With r2SCAN+rVV10, we obtain for Sr6Bi3O2 [I4/mmm] a states at Fermi level with spin-orbit coupling of 0.33 per eV per atom. Calculations on Ca$_2$Pd$_3$CuAs$_4$ [P$\bar{4}$m2, No. 115] with DFT-r2SCAN yield a wavelength (dip in reflectance) of 480 nm and a reflectance (dip in reflectance) of 24 %. Calculations on FeInF$_6$ [R$\bar{3}$, No. 148] with r2SCAN+U yield an elastic constant (C11) of 52.3 GPa, an elastic constant (C12) of -15.3 GPa, an elastic constant (C13) of 24.0 GPa, an elastic constant (C33) of 86.4 GPa, an elastic constant (C44) of 49.0 GPa and an elastic constant (C14) of -23.3 GPa. With DFT-r2SCAN, we obtain for Sc12In3Ga [P4/mmm] an electrons per atom (filled shells, Sc 3d) of 1.8, a band centre from the Fermi level (filled shells, Sc 3d) of -1.07 eV, an electrons per atom (filled shells, In 5s) of 1.2, a band centre from the Fermi level (filled shells, In 5s) of -5.91 eV, an electrons per atom (filled shells, In 5p) of 2.9 and a band centre from the Fermi level (filled shells, In 5p) of -1.93 eV. With r2SCAN+rVV10, we obtain for AuInS2 [Ibam] a mean Bader basin volume (Au) of 25.9 Å³, a mean Bader basin volume (In) of 17.8 Å³ and a mean Bader basin volume (S) of 25.8 Å³. With r2SCAN+rVV10, we obtain for CaGeTe$_2$ [P4/mmm, No. 123] a volume of 29.4 Å³ per atom. Calculations on Sn$_2$(SO$_4$)F$_2$·H$_2$O [P2$_1$/c, No. 14] with r2SCAN+rVV10 yield an elastic constant (C44) of 18.1 GPa, an elastic constant (C55) of 10.2 GPa, an elastic constant (C66) of 12.3 GPa, an elastic constant (C15) of -0.9 GPa, an elastic constant (C25) of -1.5 GPa and an elastic constant (C35) of -6.5 GPa. Calculations on CoSnO$_3$ [R$\bar{3}$, No. 148] with r2SCAN+U yield a formation energy of -1.65 eV per atom. With DFT-r2SCAN, we obtain for Hf$_2$TiPd$_9$ [P4/mmm, No. 123] a states at Fermi level with spin-orbit coupling of 0.17 per eV per atom. Calculations on CaNiBi$_2$ [P4/nmm, No. 129] with r2SCAN+rVV10 yield an electrons per atom (filled shells, Ni 3d) of 9.0, a band centre from the Fermi level (filled shells, Ni 3d) of -1.65 eV, an electrons per atom (filled shells, Bi 6s) of 1.8, a band centre from the Fermi level (filled shells, Bi 6s) of -11.09 eV, an electrons per atom (filled shells, Bi 6p) of 3.8 and a band centre from the Fermi level (filled shells, Bi 6p) of -2.79 eV. Calculations on Li3Pa3USe8 [R-3m] with DFT-r2SCAN yield an electrons per atom (filled shells, Se 4p) of 4.5 and a band centre from the Fermi level (filled shells, Se 4p) of -3.67 eV. Calculations on LaCuTe$_2$ [P2/m, No. 10] with r2SCAN+rVV10 yield an electron effective mass of 0.39 electron masses. Calculations on VW$_6$Mo [Cmmm, No. 65] with DFT-r2SCAN yield an elastic constant (C11) of 522 GPa, an elastic constant (C12) of 190 GPa, an elastic constant (C13) of 190 GPa, an elastic constant (C22) of 485 GPa, an elastic constant (C23) of 223 GPa and an elastic constant (C33) of 484 GPa. With DFT-r2SCAN, we obtain for Mn$_5$Al [Cmmm, No. 65] a formation energy of -0.10 eV per atom. Calculations on CaY$_3$Mg$_6$ [P2$_1$/m, No. 11] with DFT-r2SCAN yield an electrons per atom (filled shells, Y 4d) of 2.6 and a band centre from the Fermi level (filled shells, Y 4d) of -1.12 eV. With DFT-r2SCAN, we obtain for HfAsTe [Immm, No. 71] an absorption of a small sphere in water (400 to 700 nm) of 12 μm²/μm³ and an absorption of a small sphere in water (700 to 1350 nm) of 5.3 μm²/μm³.